Computed values

In4GaBi5 (R3m) (+2.25% biaxial strain in the (0001) plane, other dimensions held) was studied in PBE+D4 (remark: doubtful), where its electronic density of states near the Fermi level (within about 0.2 eV) equals 0.153 states/eV per atom.

cubic CoZrF6 (Fm-3m) was studied in LDA, where its electronic density of states near the Fermi level (within about 0.2 eV) equals 0.924 states/eV per atom, its degree of spin polarisation around EF equals -100 % and its maximum spin magnetic moment on a single atom equals 2.670 μB.

tetragonal PdPt3 (P4/mmm, no. 123) was studied in PW91, where its electronic density of states near the Fermi level (within about 0.2 eV) equals 1.900 states/eV per atom and its avg. Fermi velocity vF equals 3.065 10⁵ m/s.

hexagonal TaNb2CN2 (P-6m2, no. 187) ((0001)-plane biaxial strain: +4.5%) was studied in WC, where its electronic density of states near the Fermi level (within about 0.2 eV) equals 0.447 states/eV per atom.

Within PBE, Ge2Sn (I-4m2) is found to have an electronic density of states near the Fermi level (within about 0.2 eV) of 0.076 states/eV per atom.

Within PBEsol, orthorhombic AuTe2I (Pmma, no. 51) ((001)-plane biaxial strain: -1%) (remark: doubtful) is found to have an electronic density of states near the Fermi level (within about 0.2 eV) of 0.117 states/eV per atom.

Within PBE, cubic K2NiZrO4 (F-43m, no. 216) is found to have an electronic density of states near the Fermi level (within about 0.2 eV) of 0.716 states/eV per atom, a degree of spin polarisation around EF of -94.48 % and a maximum spin magnetic moment on a single atom of 1.582 μB.

CrMn2 (Fmmm) was studied in PBEsol, where its electronic density of states near the Fermi level (within about 0.2 eV) equals 1.571 states/eV per atom, its avg. Fermi velocity vF equals 2.701 10⁵ m/s, its degree of spin polarisation around EF equals 40.75 % and its maximum spin magnetic moment on a single atom equals 0.811 μB.

Within PBEsol, HfTiN2 (P4/mmm) is found to have an electronic density of states near the Fermi level (within about 0.2 eV) of 0.392 states/eV per atom and an avg. Fermi velocity vF of 7.679 10⁵ m/s.

tetragonal Sr2ZrRuO6 (I4/m, no. 87) (uniaxial ε_[100] = +1.5%, ε⊥ = 0) was studied in PBE, where its electronic density of states near the Fermi level (within about 0.2 eV) equals 0.276 states/eV per atom, its degree of spin polarisation around EF equals -99.14 %, its maximum spin magnetic moment on a single atom equals 1.096 μB, its energy difference ΔE with respect to the unstrained lattice equals 2.114 meV atom⁻¹ and its uniaxial tensile stress (negative in compression) equals 3.511 GPa.

Within PW91, BaHfCCl (R3m) is found to have an electronic density of states near the Fermi level (within about 0.2 eV) of 0.365 states/eV per atom and an avg. Fermi velocity vF of 4.938 10⁵ m/s.

Within LAK, orthorhombic MoAg (Cmmm, no. 65) is found to have an electronic density of states near the Fermi level (within about 0.2 eV) of 0.730 states/eV per atom and an avg. Fermi velocity vF of 5.532 10⁵ m/s.

tetragonal NbWO5 (I4mm, no. 107) was studied in r²SCAN+rVV10, where its electronic density of states near the Fermi level (within about 0.2 eV) equals 0.273 states/eV per atom.

Within r²SCAN+rVV10, trigonal ordered ReS0.5Se1.5 (P3m1, no. 156) (at the lattice parameters of W2SSe3) is found to have an electronic density of states near the Fermi level (within about 0.2 eV) of 0.823 states/eV per atom.

monoclinic PtNi3GeSi3 (Pm, no. 6) was studied in r²SCAN, where its electronic density of states near the Fermi level (within about 0.2 eV) equals 0.291 states/eV per atom.

An isolated sheet of TaO2 was studied in revPBE, where its electronic density of states near the Fermi level (within about 0.2 eV) equals 0.890 states/eV per atom.